Calculations on Te-site Br (Br_Te) in SnPtS2Te2 (P2/m, #10) (25% Br) with optB88-vdW yield a density of states within about 0.4 eV of the Fermi energy of 0.346 states/eV per atom.